Simulation summary

With WC, we obtain for the ZrRuIn(0 1 0) surface [Cmcm, #63] (11.8 Å thin film) a work function of 3.52 eV.
Calculations on a Gd atom occupying an Y lattice site in YCu2O4 [I4_1/a, #88] (1 of 4 replaced) with DFT-PBEsol yield a density of states within about 0.4 eV of the Fermi level of 0.394 states/eV per atom, a spin polarisation near the Fermi level of 23.97 %, a net spin moment of the cell of 10.45 μB and a largest spin moment on one atom of 6.896 μB.
Calculations on a Pb atom occupying a Na lattice site in RbNa2AuO2 [Pnnm, #58] (1 of 16 replaced) with GAM yield a calculated widest gap near the Fermi level of 1.433 eV and a calculated gap between filled and empty levels of 0.381 eV.
Calculations on a Hf atom occupying a Zr lattice site in Zr2Zn3Al3 [Pmmm, #47] (1 of 8 replaced) with MACE-MPA-0 (machine-learned potential) yield a substitution energy of 0.38 eV.
With DFT-HSE06, we obtain for HfRhZn2 [Cmm2, #35] a density of states within about 0.4 eV of the Fermi level of 0.407 states/eV per atom.
Calculations on the MgInSnBi(1 1 0) surface [P4mm, #99] (7.3 Å thin film) with DFT-PBEsol yield a work function of 4.09 eV.
With DFT-r2SCAN, we obtain for a neutral vacancy on the Mo sublattice (site 3 of 5) in TaMo7N8 [Cm, #8] (32-atom simulation cell, with respect to the elemental phases) (remark: doubtful: it includes the strain energy of another functional's geometry) a defect formation energy of 0.93 eV.
Calculations on a Bi atom occupying a Ge lattice site in Ag2In2GeSe6 [Cc, #9] (1 of 4 replaced) with DFT-PBEsol yield a substitution energy of 1.53 eV.